formula  method  remark  Al-N distance in the transition state (breaking bond) [Å]  magnitude of the transition state's imaginary frequency (rigid slab) [cm-1]  net Bader charge on the adsorbate in the transition state [e]  zero-point correction to the forward barrier [eV]
reaction Al(N(CH3)2)2(EtCp)* → Al(N(CH3)2)(EtCp)* + N(CH3)2* on Al/Ni-terminated NiAl(110)  rev-vdW-DF2  -  3.23  75  -0.45  -0.05
surface dissociation AlH2(N(CH3)3)* → AlH2* + N(CH3)3* on CoAl(110) with Al/Co termination  rev-vdW-DF2  -  3.73  54  0.61  -0.05
the reaction Al(N(CH3)2)Br2* → AlBr2* + N(CH3)2* on Al/Sc-terminated Al3Sc(111)  rev-vdW-DF2  -  2.98  102  -1.43  -0.08
reaction AlH2(N(CH3)2)* → AlH2* + N(CH3)2* on Al-terminated θ-CuAl2(001)  rev-vdW-DF2  -  4.04  36  -1.32  -0.08
surface dissociation AlH3(N(CH3)3)* → AlH3* + N(CH3)3* on RhAl(110) with Al/Rh termination  rev-vdW-DF2  it probably has a faster way to split  3.93  48  0.65  -0.10